Simulation summary

LDA gives Ir4Pd2ZnCuB4 [P1] an electronic density of states near the Fermi level (within about 0.4 eV) of 0.330 states/eV per atom.
LDA predicts that MoVS3Se [P3m1] has an electronic density of states near the Fermi level (within about 0.4 eV) of 0.398 states/eV per atom, a spin polarisation in the vicinity of the Fermi level of -9.42 % and a highest spin moment of any atom of 0.375 μB.
LDA gives a Cl atom occupying a S lattice site in nickel subsulfide (Ni3S2) [No. 155] (doped with 12.5% chlorine and biaxially strained by -3% in the (0001) plane) an electronic density of states near the Fermi level (within about 0.4 eV) of 0.557 states/eV per atom.
PBEsol predicts that a neutral vacant Y site in cubic Laves phase YRh2 (periodic cell with 24 atoms) has an electronic density of states near the Fermi level (within about 0.4 eV) of 0.776 states/eV per atom.
PBEsol predicts that a Sb atom occupying a Pb lattice site (site 5 of 5) in Pt2Pb7Sn [No. 8] (dopant: Sb, 14.3%) has an electronic density of states near the Fermi level (within about 0.4 eV) of 0.498 states/eV per atom.
PBEsol gives a neutral vacant Ge site (site 2 of 7) in Ge7C [No. 156] (periodic cell with 32 atoms) (remark: doubtful) an electronic density of states near the Fermi level (within about 0.4 eV) of 0.224 states/eV per atom.
PBE predicts that a Ga atom occupying a Si lattice site (site 1 of 8) in Pt5Pd2NiSi8 [No. 6] (dopant: Ga, 12.5%) has an electronic density of states near the Fermi level (within about 0.4 eV) of 0.253 states/eV per atom.
PBEsol predicts that a Sn atom occupying a Ti lattice site in HfZrTiN3 [No. 156] (+3% (0001) epitaxial strain, dopant fraction 1/4) has an electronic density of states near the Fermi level (within about 0.4 eV) of 0.371 states/eV per atom.
PBEsol predicts that Al substituting for Si (site 1 of 3) in SnSi3Ge4 [Cm] (1 in 12) has an electronic density of states near the Fermi level (within about 0.4 eV) of 0.118 states/eV per atom.
revPBE predicts that a Sr atom occupying a La lattice site in rocksalt lanthanum arsenide [No. 225] (1 in every 27 substituted) (remark: doubtful) has an electronic density of states near the Fermi level (within about 0.4 eV) of 0.199 states/eV per atom.
PBEsol gives a Zr atom occupying a Ti lattice site in gamma-titanium aluminide [No. 123] (dopant: Zr, 25%) an electronic density of states near the Fermi level (within about 0.4 eV) of 0.850 states/eV per atom.
r2SCAN predicts that V substituting for Ti (20-fold site) in Be3Ti [R-3m] (11.1% V) has an electronic density of states near the Fermi level (within about 0.4 eV) of 0.330 states/eV per atom, a spin polarisation in the vicinity of the Fermi level of -0.97 %, a cell spin magnetic moment of 9.326 μB and a highest spin moment of any atom of 1.279 μB.
r2SCAN predicts that neutral interstitial Cu in 1T-titanium disulfide (periodic cell with 27 atoms) (remark: doubtful) has an electronic density of states near the Fermi level (within about 0.4 eV) of 0.217 states/eV per atom.
PBEsol predicts that a neutral Sn interstitial in SnSi3 [R-3m] (32-atom cell) has an electronic density of states near the Fermi level (within about 0.4 eV) of 0.171 states/eV per atom.
WC predicts that LuAu2In [Fm-3m] has an electronic density of states near the Fermi level (within about 0.4 eV) of 0.373 states/eV per atom.
GFN1-xTB (tight binding) gives a Sb atom occupying a S lattice site (site 3 of 4) in NbW3S8 [No. 187] (1 in every 24 substituted) an electronic density of states near the Fermi level (within about 0.4 eV) of 0.369 states/eV per atom.